Calculations on MoWTaN3 (space group #146) (under +0.75% of biaxial strain in the (0001) plane) with PBE yield a density of states within about 0.4 eV of the Fermi energy of 0.507 states/eV per atom. With PBEsol, we obtain for a sheet of TiSSe a WF of 5.43 eV. Calculations on the TiHfN(0 1 0) surface (space group #65) (7.5 Å film) with r2SCAN+rVV10 yield a WF of 3.65 eV. Calculations on neutral Va_{Al} in AlInAsSb (space group #160) (28-atom cell) with r2SCAN yield a mean outward NN displacement Δr around the defect of -0.136 angstrom and a maximum host-atom displacement of 0.530 angstrom. Calculations on a neutral As-on-Sb antisite in Ga6P3Sb2As (space group P1) (48-atom cell, from the pure elements) with LDA (remark: doubtful: it includes the strain energy of another functional's geometry) yield a formation energy of -0.45 eV. Calculations on the MnP-type platinum monosilicide(0 1 0) surface (3.6 Å film) with r2SCAN+SOC (remark: doubtful: it includes the strain energy of another functional's geometry) yield a surface energy of 1.24 J m⁻². Calculations on a 2D sheet of MoWO6 (space group #26) (3 layers) with HSE06@PBE (remark: doubtful) yield an ionization potential of 9.88 eV. With rVV10, we obtain for a 2D sheet of CdAgSb3 (space group #107) (3 layers) a cleavage energy Ecl of 0.56 J m⁻². Calculations on 2H-carborundum (space group #186) with HSE06@PBE yield a calculated largest Eg near the Fermi energy of 3.224 eV and a calculated ε(lowest unoccupied) − ε(highest occupied) of 3.224 eV. Experiment gives it a band gap of 3.2 eV (2H). With PBE, we obtain for the Ge5Si2C3(11-20) surface (space group #160) (5.2 Å film) a WF of 4.60 eV. With rev-vdW-DF2, we obtain for a sheet of 3R-NbS2 (space group R3m) (5 layers) a mean distance to the closest neighbouring atom of 2.477 angstrom, a separation of the outermost nuclei along the surface normal of 27.34 angstrom and an average layer-to-layer distance of 6.049 angstrom. Calculations on the AlGa2P2Sb(1 0 0) surface (space group #119) (8.1 Å film) with PBE yield an EA of 4.06 eV.